Computed values

We ran DFT-PBEsol on Pb2FeBiO6 in #123 and found that its E_f is -1.03 eV/atom.